DFT results

compound & space group & system & theory & remark & result \\
\hline
HfSnS2Se2 & Pm & sheet, 1 layer & HSE06 & - & calculated band gap 0.18 eV \\
ordered Hf$_{0.25}$Ti$_{0.75}$N & No. 123 & (110) facet, slab thickness = 8.7 Å & PBE & - & mean distance to the nearest neighbour 2.060 Å; distance between the film's outermost nuclei 6.732 Å; shortest distance between two atoms 1.960 Å \\
ordered Mg$_{0.5}$Zn$_{0.5}$Se & No. 160 & (11-20) facet, slab thickness = 12.2 Å & LDA & doubtful: it includes the strain energy of another functional's geometry & surface energy 0.52 J/m2 \\
α-LiAlO2 & R-3m & (11-20) surface, 14.0 Å film & HSE06@PBE & - & calculated smallest direct gap 5.250 eV \\